film of cubic TiN(100) on orthorhombic LaRh(010)
functional: r2SCAN+rVV10
separation work: 1.08 J m⁻²
shortest nearest-neighbour distance across the interface: 2.64 Å
contact potential difference V_CPD: -0.00528 eV

film of Mn5Si3-type Y₅Si₃(101̄0) on cubic BaZrO₃(100)
functional: r2SCAN+rVV10
remark: this method failed a lab check: work of separation
separation work: 1.84 J m⁻²

film of cubic ScAl₃(110) on cubic BeS(110)
functional: r2SCAN+rVV10
remark: this method failed a lab check: work of separation
separation work: 0.874 J m⁻²

film of fcc Al(100) on sulvanite-type Cu₃TaTe₄(100)
functional: r2SCAN+rVV10
remark: this method failed a lab check: work of separation
separation work: 0.793 J m⁻²

film of cubic Si(110) on orthorhombic BaSiN₂(010)
functional: r2SCAN+rVV10
separation work: 0.523 J m⁻²
shortest nearest-neighbour distance across the interface: 3.59 Å
interface dipole potential step ΔV: 3.18 eV

Nb(110)/ζ-Fe2N-type V₂C(110)
functional: r2SCAN+rVV10
ideal work of separation (W_sep): 4.62 J m⁻²
work of adhesion (capped at twice the metal surface energy): 4.62 J m⁻²
Young–Dupré contact angle: 30.2 degrees
interfacial separation: 1.59 Å

Ta(110) on BeAl2O4(100) (olivine structure)
functional: r2SCAN+rVV10
remark: this method failed a lab check: a work of adhesion's change between two substrates
ideal work of separation (W_sep): 2.01 J m⁻²
work of adhesion (capped at twice the metal surface energy): 2.01 J m⁻²
Young–Dupré contact angle: 107 degrees

film of cubic GaAs(110) on tetragonal AlInAs₂(100) [zincblende (110)]
functional: r2SCAN+rVV10
separation work: 1.74 J m⁻²
shortest nearest-neighbour distance across the interface: 2.46 Å
interface dipole potential step ΔV: 0.0133 eV

film of rhombohedral Ba₃As₂O₈(011̄2) on cubic GaAs(110)
functional: r2SCAN+rVV10
separation work: 0.835 J m⁻²
shortest nearest-neighbour distance across the interface: 2.04 Å
interface dipole potential step ΔV: -2.15 eV

film of cubic Rb₂O(100) on cubic RbH(100)
functional: r2SCAN+rVV10
separation work: 0.291 J m⁻²
shortest nearest-neighbour distance across the interface: 2.80 Å
interface dipole potential step ΔV: -0.853 eV

film of rutile RuO₂(100) on fcc Cu(110)
functional: r2SCAN+rVV10
separation work: 1.89 J m⁻²
shortest nearest-neighbour distance across the interface: 1.92 Å
contact potential difference V_CPD: 1.24 eV

film of bcc W(110) on chalcopyrite CuAlTe₂(001), fit 2
functional: r2SCAN+rVV10
remark: this method failed a lab check: work of separation
separation work: 2.47 J m⁻²

film of fcc Pt(110) on hexagonal CaP(101̄0)
functional: r2SCAN+rVV10
remark: this method failed a lab check: work of separation
separation work: 3.56 J m⁻²

film of rock-salt KF(100) on hexagonal Si₃N₄(101̄0)
functional: r2SCAN+rVV10
separation work: 1.50 J m⁻²
shortest nearest-neighbour distance across the interface: 1.69 Å
interface dipole potential step ΔV: -3.55 eV

film of hexagonal PtSb(101̄0) on monoclinic HfO₂(101̄)
functional: r2SCAN+rVV10
remark: this method failed a lab check: work of separation
separation work: 0.562 J m⁻²

film of cubic YP(100) on cubic GaP(110)
functional: r2SCAN+rVV10
remark: this method failed a lab check: work of separation
separation work: 0.649 J m⁻²